Rh$_2$IrCu [P4/mmm], 193Ir Mössbauer spectrum / r2SCAN / Ir Mössbauer shift δ (w.r.t. Ir metal): 0.63 mm/s